IrMoSi in P-62m
functional: DFT-PBEsol
ΔH_f: -0.51 eV per atom